First-principles data

Within DFT-PBEsol, Mn4PdPtNi6 (C2/m) (remark: doubtful: it relaxed to a cell whose proportions differ from the given one's by over 8%) is found to have a theoretical band gap of 0.0 eV.
Within GW (G₀W₀@PBEsol), Cd3ZnHgSeTe4 (Pm) is found to have a theoretical band gap of 0.8 eV.